First-principles data

1. Ba2Mg(AsO4)2 [P21/c]: DFT-r2SCAN total magnetic moment per atom 0.00 μ_B/atom
2. MgAg₆Al intermetallic [P4/mmm, no. 123]: DFT-r2SCAN E_form -0.08 eV/atom
3. LaBi₃S₆ (lanthanum bismuth sulfide) [P2₁/m, no. 11]: the study of doping limits (r²SCAN, against HSE06's band edges) n-type doping limit (E_CBM − E_F) 0.33 eV
4. Sc₃S₂ (scandium sulfide) [P6₃mc, no. 186]: r²SCAN+rVV10 G 49 GPa, modulus of elasticity in tension 125 GPa
5. Co7Ge8WTe8 [P1]: DFT-r2SCAN crystal density 8.29 g cm⁻³, ΔE vs. competing phases 107 meV/atom, cohesive energy E_c 3.79 eV/atom
6. Ba3Zn4 [Cmcm]: DFT-r2SCAN bulk modulus B 21 GPa
7. MnPd₃Ge₂ (manganese palladium germanide) [P6̄2m, no. 189], (202̄1)-oriented surface: DFT-r2SCAN surface formation energy 1.34 J/m^2
8. A15 Mo₃Sn [Pm3̄n, no. 223], (211)-oriented surface: DFT-PBEsol work function 4.37 eV
9. MgPTe₃ [C2/m, no. 12]: r²SCAN+rVV10 mean atomic volume 30.5 Å3/atom
10. ordered UGa₀.₅Al₁.₅ [R3̄m, no. 166], (0001)-oriented surface: DFT-r2SCAN work function 3.21 eV
11. Cd₁₅MnN₃₂Si₁₆ [P1, no. 1]: DFT-HSE06 calculated electronic band gap 2.72 eV
12. Zr3TiN [C2/m]: DFT-PBEsol crystal density 6.31 g cm⁻³, ΔE vs. competing phases 70 meV/atom, electronic density of states at the Fermi level N(E_F) 1.07 per eV per atom
13. Co₃GaSnS₂ (cobalt gallium tin sulfide) [R3̄m, no. 166]: r²SCAN+rVV10 mean atomic volume 14.4 Å3/atom
14. ordered In₁.₉₃₇₅Ga₀.₀₆₂₅O₃ [R3, no. 146]: r²SCANh calculated band gap including spin-orbit coupling 2.69 eV, crystal density 7.29 g cm⁻³, ΔE vs. competing phases 26 meV/atom
15. Hg24Zn7TaSe32 [I-42m]: r²SCAN+rVV10 bulk modulus B 51 GPa
16. PrAg2Al3 [P6/mmm]: DFT-r2SCAN (remark: 4f moments left out) total magnetic moment per atom 0.00 μ_B/atom
17. Cs16IF15 [Fm-3m]: HSEsol crystal density 5.18 g cm⁻³, ΔE vs. competing phases 127 meV/atom
18. yttrium tetraboride [P4/mbm, no. 127], Ga interstitial: DFT-r2SCAN ΔV on adding one Ga atom 13.8 Å³, Ga-induced change in net cell magnetic moment (one atom added) 0.00 Bohr magnetons
19. Al₇Cd₈Sb₈ScTe₈ [P1, no. 1]: HSEsol mean atomic volume 31.4 Å3/atom
20. CuAg₅ intermetallic [P4/mmm, no. 123]: DFT-r2SCAN mean atomic volume 16.3 Å3/atom
21. K₂SnTe₃ (potassium tin telluride) [Cmce, no. 64], (001)-oriented surface: r²SCAN+rVV10 (remark: about 0.4 eV less on a face of like energy) semilocal EA 4.31 eV, semilocal ionisation potential IP = E_vac − E_V 5.51 eV
22. Ca₃Cu₂O₅ (calcium copper oxide) [Immm, no. 71]: r²SCAN+rVV10 total magnetic moment per atom 0.00 μ_B/atom
23. LuBi15Nb16O64 [P1]: DFT-r2SCAN total magnetic moment per atom 0.00 μ_B/atom
24. Ag₃AsSe₄ [Pmn2₁, no. 31]: DFT-r2SCAN mean atomic volume 25.3 Å3/atom
25. Bi16Ti15WO56 [P-1]: DFT-HSE06 calculated electronic band gap 0.73 eV
26. Sr₃Pd₂Ga₉ intermetallic [Immm, no. 71], (130)-oriented surface: r²SCAN+rVV10 surface formation energy 1.01 J/m^2
27. Zn₃BeS₄ (zinc beryllium sulfide) [I4̄2m, no. 121]: r²SCAN+U, scaled to measurement r²SCAN+U emission energy E_em of Mn²⁺ 2.06 eV
28. Ag₂CdS₂SiTe₂ [C2, no. 5]: r²SCAN+rVV10 E_form -0.35 eV/atom
29. ordered In₀.₅Al₀.₅Sb [I4̄2d, no. 122]: DFT-r2SCAN total magnetic moment per atom 0.00 μ_B/atom
30. ordered Ba₀.₅Sr₀.₅Fe₂O₄ [P3̄1m, no. 162]: r²SCAN+U crystal density 4.59 g cm⁻³, ΔE vs. competing phases -4 meV/atom
31. Sc3TaRu4 [I4/mmm], (314) surface: DFT-r2SCAN work function 3.62 eV
32. PrNiZn intermetallic [P6̄2m, no. 189]: DFT-r2SCAN G 29 GPa, modulus of elasticity in tension 77 GPa